Compound; Symmetry; Case; Method; Result
WSeTe; P6_3mc, #186; uniaxial strain ∥ [11-20]: +1%; TASK; computed minimum vertical band gap 1.527 eV
VHfS2Se2; -; sheet; DFT (LDA); "DOS near E_F (about ±0.2 eV) 0.583 states/eV per atom; spin polarisation of the electronic states near the Fermi level 74.06 %; largest local magnetic moment (spin contribution) 1.017 μ_B"
Bi4Se3Te3; Pm, #6; under biaxial strain of +1.5% in the (001) plane; PBE+D3(BJ); "unit-cell edge length a 11.99 angstrom; cell parameter along the b axis 4.295 angstrom; length of lattice vector c 12.01 angstrom; theoretical density 7.816 g/cm3; mean distance to the closest neighbouring atom 2.891 angstrom; minimum first-shell coordination distance d_min of Te 2.944 angstrom"
CsCl-type cesium hydride; -; strained +0.75% in shear between [110] and [001]; DFT-PBE; total (electronic + ionic) dielectric constant 18.0